Simulation summary

gas-phase DEA pathway of TaCl$_{4}$(NC$_{4}$H$_{8}$) with TaCl$_{4}$⁻ as the ionic fragment and NC$_{4}$H$_{8}$ as the neutral fragment, ligand: pyrrolidino by ωB97M-V//ωB97X-D3(BJ) (remark: not checked against measurements; a ground state's spin is unsure) => thermodynamic energy threshold E$_{thr}$ at 0 K 1.32 eV
e + MoCl$_{3}$Br → Br + MoCl$_{3}$+ + 2e (dissociative ionization, gas phase) by ωB97M-V//ωB97X-D3(BJ) (remark: not checked against measurements) => thermodynamic energy threshold E$_{thr}$ at 0 K 11.72 eV
gas-phase ion-pair dissociation e⁻ + NbOCl$_{3}$ → NbCl$_{3}$⁺ + O⁻ + e⁻ by B2GP-PLYP-D3(BJ)//ωB97X-D3(BJ) (remark: not checked against measurements) => thermodynamic energy threshold E$_{thr}$ at 0 K 14.29 eV
CF$_{3}$⁻ formation from CF$_{3}$CH$_{2}$CHF$_{2}$ by gas-phase DEA with loss of neutral CHF$_{2}$CH$_{2}$, parent molecule: 1,1,1,3,3-pentafluoropropane by CCSD(T)//ωB97X-D3(BJ) (remark: not checked against measurements) => thermodynamic energy threshold E$_{thr}$ at 0 K 2.52 eV
gas-phase electron-impact ion-pair formation Si$_{2}$Br$_{6}$ + e⁻ → SiBr$_{3}$⁺ + SiBr$_{3}$⁻ + e⁻, parent molecule: hexabromodisilane by ωB97M-V//ωB97X-D3(BJ) (remark: not checked against measurements) => thermodynamic energy threshold E$_{thr}$ at 0 K 7.51 eV
e + WFCl → F + WCl+ + 2e (dissociative ionization, gas phase) by PBE0-D3(BJ)//ωB97X-D3(BJ) (remark: not checked against measurements; a ground state's spin is unsure) => thermodynamic energy threshold E$_{thr}$ at 0 K 13.62 eV
the gas-phase dissociative electron attachment e⁻ + V(SiH3)Cl3 → VCl3 + SiH3⁻ by CCSD(T)//ωB97X-D3(BJ) (remark: not checked against measurements; some of this molecule's thresholds have a large triples correction) => thermodynamic energy threshold E$_{thr}$ at 0 K 0.18 eV
e + MoI$_{5}$ → I + MoI$_{4}$+ + 2e (dissociative ionization, gas phase) by ωB97M-V//ωB97X-D3(BJ) (remark: not checked against measurements) => thermodynamic energy threshold E$_{thr}$ at 0 K 8.58 eV